First-principles data

[transition-state theory on ωB97M-V//r2SCAN+rVV10] methylated amorphous SiO2 (a model of SiOCH), with 2.8 Si-CH3 and 1.4 OH per nm², (cyclopentadienyl)tris(dimethylamido)hafnium adsorbed, 1.45 nm² cell, gas at 10 Pa (remark: not checked against measurements; one patch of a glass that a learned potential made; the slab may have a lower form): log10 of the equilibrium fractional coverage by the intact molecule, ignoring reactions (250 °C) = -6.4
[transition-state theory on ωB97M-V//r2SCAN+rVV10] a-Si3N4 surface bearing 4.3 NH2 groups and 4.3 NH groups per nm², bis(2,4-dimethylpentadienyl)ruthenium adsorbed on a full inhibitor layer of acetic acid (bound by AcOH + NH2* → C2H3O2* + NH3; 4.3 per nm²), supercell area 1.16 nm², p_gas = 10 Pa (remark: not checked against measurements; one patch of a glass that a learned potential made; the slab has a lower form; with estimated vibrations): log10 of the equilibrium fractional coverage by the intact molecule, ignoring reactions (250 °C) = -6.7
[transition-state theory on optB88-vdW//r2SCAN+rVV10] bare tungsten(110), (cyclopentadienyl)tris(dimethylamido)hafnium adsorbed on a full inhibitor layer of 1,3-dimethylimidazol-2-ylidene (bound by IMe → C5H7N2* + ½ H2; 3.4 per nm²), supercell area 1.48 nm², p_gas = 10 Pa (remark: not checked against measurements; with estimated vibrations): log10 of the equilibrium fractional coverage by the intact molecule, ignoring reactions (250 °C) = -6.4
[transition-state theory on rev-vdW-DF2//r2SCAN+rVV10] bare TiN(100), MoCl5 adsorbed on a full inhibitor layer of acetic acid (bound by AcOH → C2H3O2* + ½ H2; 5.6 per nm²), less one molecule per cell,, 1.78 nm² cell, gas at 10 Pa (remark: not checked against measurements; with estimated vibrations): log10 of the equilibrium fractional coverage by the intact molecule, ignoring reactions (400 °C) = 0.0
[transition-state theory on optB88-vdW//r2SCAN+rVV10] bare ruthenium(0001), tricarbonyl(2,3-dimethylbutadiene)ruthenium adsorbed on a full inhibitor layer of acetylacetone (enol) (bound by Hacac → C5H7O2* + ½ H2; 2.5 per nm²), supercell area 1.57 nm², p_gas = 10 Pa (remark: not checked against measurements; it binds more strongly between the inhibitors; rates may be too high at low temperature; with estimated vibrations): log10 of the equilibrium fractional coverage by the intact molecule, ignoring reactions (250 °C) = -6.3
[transition-state theory on ωB97M-V//r2SCAN+rVV10] amorphous HfO2 with 6.7 OH per nm², dichlorobis(cyclopentadienyl)hafnium adsorbed on a full inhibitor layer of acetic acid (bound by AcOH + OH* → C2H3O2* + H2O; 6.7 per nm²), less one molecule per cell,, 1.19 nm² cell, gas at 10 Pa (remark: not checked against measurements; a better pose may have been missed; one patch of a glass that a learned potential made; with estimated vibrations): log10 of the equilibrium fractional coverage by the intact molecule, ignoring reactions (250 °C) = -6.2
[transition-state theory on optB88-vdW//r2SCAN+rVV10] amorphous Al2O3 with 7.2 OH per 100 Å² of surface, Mo(CO)6 adsorbed on a full inhibitor layer of (dimethylamino)dimethyl(octyl)silane (bound by SiMe2(nOct)(NMe2) + H* → SiC10H23* + C2H7N; 2.7 per nm²), less one molecule per cell,, supercell area 1.11 nm², p_gas = 10 Pa (remark: not checked against measurements; one patch of a glass that a learned potential made; the slab has a lower form; with estimated vibrations): log10 of the equilibrium fractional coverage by the intact molecule, ignoring reactions (250 °C) = -6.1